Y2ScTe2 (P4/mbm, No. 127), (101) face, film 12.4 angstroms in thickness by r²SCAN -> work function φ 3.3 eV
MgYAu2 (P6_3/mmc, No. 194), (10-10) face, film 12.0 angstroms in thickness by GGA-PBEsol -> work function φ 3.7 eV
Mg5In6Ga (Immm, No. 71), (001) face, film 13.5 angstroms in thickness by N12 -> work function φ 3.7 eV
YAuSi (P-6m2, No. 187), (11-20) face, film 8.5 angstroms in thickness by GGA-PBEsol -> work function φ 4.0 eV
ScPd2In7 (I4/mmm, No. 139), (100) face, film 9.0 angstroms in thickness by GGA-PBEsol -> work function φ 4.4 eV
Ga2BP3 (P3m1), (11-20) surface, 5.4 Å film by GGA-PBEsol -> work function φ 5.1 eV
Y2HfRh2 (P4/mbm, No. 127), (100) face, film 13.9 angstroms in thickness by r²SCAN -> work function φ 3.2 eV
Ti2VIr3 (P4/mmm), (101) surface, 11.0 Å film by BEEF-vdW -> work function φ 4.0 eV